DFT results

Compound; Space group; System; Method; Result
TiW3; Immm, No. 71; (010) surface, 4.4 Å thin film; PBEsol; electronic density of states near the Fermi level (within about 0.2 eV) 1.255 states/eV per atom
L12 MnNi3; -; Mg atom occupying a Mn lattice site (Mg_Mn), 25% Mg doping; HSE06; "electronic density of states near the Fermi level (within about 0.4 eV) 0.334 states/eV per atom; spin polarisation in the vicinity of the Fermi level -36.24 %; total magnetization of the cell 19.28 μ_B; maximum local spin moment 3.951 μ_B"